Calculated properties

According to ωB97M-V//ωB97X-D3(BJ), gaseous SnH2(PH3) (name: dihydrido(phosphine)tin) has a proportion of Sn 5p character in the extra electron's orbital at the fragmented anion geometry of 99 % and a spatial extent (rms radius) of the excess-electron orbital in the fragmented anion of 2.2 Å.
At the ωB97M-V//ωB97X-D3(BJ) level, gaseous SnH2(NMe3) (name: dihydrido(trimethylamine)tin) shows a proportion of Sn 5p character in the extra electron's orbital at the fragmented anion geometry of 100 % and a spatial extent (rms radius) of the excess-electron orbital in the fragmented anion of 2.2 Å.
At the ωB97M-V//ωB97X-D3(BJ) level, gaseous SnCl2(SMe2) (name: dichloro(dimethyl sulfide)tin) shows a proportion of Sn 5p character in the extra electron's orbital at the fragmented anion geometry of 88 %, a proportion of Cl 3p character in the extra electron's orbital at the fragmented anion geometry of 9 % and a spatial extent (rms radius) of the excess-electron orbital in the fragmented anion of 2.1 Å.
At the ωB97M-V//ωB97X-D3(BJ) level, gaseous SnH2(OH2) (name: aquadihydridotin) shows a proportion of Sn 5p character in the extra electron's orbital at the fragmented anion geometry of 100 % and a spatial extent (rms radius) of the excess-electron orbital in the fragmented anion of 2.1 Å.
At the ωB97M-V//ωB97X-D3(BJ) level, gaseous SnCl2(CO) (name: carbonyldichlorotin) shows a proportion of Sn 5p character in the extra electron's orbital at the fragmented anion geometry of 88 %, a proportion of Cl 3p character in the extra electron's orbital at the fragmented anion geometry of 10 % and a spatial extent (rms radius) of the excess-electron orbital in the fragmented anion of 2.1 Å.